Computed values

SrNi<sub>4</sub>O<sub>8</sub> (#12) by r2SCAN+U (remark: the magnetic order is undecided) → net spin moment 0.15 μ_B/atom
Sr5NbN5 (Pbcm) by DFT (r2SCAN) → theoretical density 4.74 g/cm³, decomposition energy (negative if stable) -80 meV per atom, atomisation energy per atom 4.67 eV atom⁻¹
Er<sub>2</sub>Fe<sub>3</sub>Al (#166), (10-17) slab by DFT (r2SCAN) → E<sub>vac</sub> − E<sub>F</sub> 3.40 eV
pyrite-type CdS<sub>2</sub> by hybrid DFT (HSE06) → theoretical smallest direct gap 2.50 eV
VO (#59) by hybrid DFT (HSE06) → theoretical smallest direct gap 3.59 eV
Hg<sub>2</sub>CdTeSe<sub>2</sub> (#36) by r2SCAN+rVV10 → bulk modulus 49 GPa
Zn2SnSiN4 (Pc) by hybrid DFT (HSE06) → theoretical smallest direct gap 2.98 eV
Mg<sub>2</sub>PbSiP<sub>4</sub> (#82) by DFT (r2SCAN) → net spin moment 0.00 μ_B/atom